At the PET-MAD-S 1.6 (machine-learned potential) level, the (110) surface plane of Ca2LaCu (No. 99) (5.1 Å film) shows a surface energy of 0.60 J/m².
At the r2SCAN+SOC level, V substituting for Si in TaSi2 (P3212) (1 in 18) shows a density of states within about 0.4 eV of the Fermi level of 0.322 states/eV per atom.
At the DFT (r2SCAN) level, the (010) surface plane of Cs2PbZn2S4 (No. 12) (4.0 Å film) shows an ionization potential of 4.58 eV.
At the r2SCAN+rVV10 level, a Cr-for-Al substitution (Cr_{Al}) in D03 Cu3Al (1 in 8) (remark: doubtful) shows a substitution energy of 1.47 eV.
According to hybrid DFT (HSE06), the (11-20) surface plane of CsCaInBr6 (No. 149) (3.6 Å film) has an electron affinity of 3.15 eV.
According to DFT (PBEsol), CsRb2Ag3As2 (No. 166) has an elastic constant C44 of 13.13 GPa, a highest zone-centre vibration of the computed cell of 236.7 cm⁻¹, an energy of mixing from Cs3Ag3As2 and Rb3Ag3As2 in the R-3m structure of -13.03 meV/atom, a Poisson's ratio (Hill average) of 0.294, a longitudinal speed of sound in a polycrystal of 2.673 km/s and a transverse speed of sound in a polycrystal of 1.444 km/s.
According to DFT (LDA), SnGe2SeTe2 (No. 8) (remark: doubtful: it includes the strain energy of another functional's geometry) has a formation energy of -0.19 eV per atom.
At the TASK level, Y6IrO12 (No. 148) shows a largest spin moment on one atom of 1.745 μB.